According to rev-vdW-DF2, an ordered monolayer of the carboxylic acid C12H25NO2 (R-COOH → RCOO* + ½ H2, R = 11-aminoundecyl) on clean Mo(110) (4.09 molecules/nm², 2 per cell) (remark: not checked against measurements) has a bare-surface work function Φ_0 of 4.84 eV.
At the CCSD(T)//ωB97X-D3(BJ) level, the gas-phase dissociative electron attachment e⁻ + 4-MeOC6H4NH2 → C6H6NO⁻ (SMILES Nc1ccc([O])cc1) + CH3 (parent molecule: 4-methoxyaniline) (remark: not checked against measurements) shows a 0 K thermochemical limit for the reaction of 0.65 eV.
According to LAK on r2SCAN geometries, a Zn atom (bonded to 4 O; 3.95 Å from the defect) at interstitial H (charge +1; as a hydroxyl; nearest metals Zn at 2.4 Å, Zn at 2.4 Å, Zn at 2.5 Å, Zn at 2.6 Å and Zn at 2.8 Å) in amorphous ternary oxide containing gallium and zinc in a mole ratio of 1 to 5 (remark: such values missed their lab check; a learned potential made the glass; includes a lasting rearrangement of the glass) has a QCC C_Q for Zn-67 of 36.0 MHz.
At the r2SCAN+rVV10 level, (Zn, H) co-doped anatase TiO2 (1 Zn_Ti + 2 H_i in 16 f.u.) (relaxed to zero stress, lowest-energy configuration sampled, SG P1) (remark: not checked against measurements) shows a shortest crystallographic axis length of 3.773 Å, a median of the lattice constants a, b and c of 3.778 Å, a maximum lattice parameter of 9.599 Å, a volume per f.u. of 34.21 Å^3 and a maximum atomic offset with respect to the ideal structure of 0.52 Å.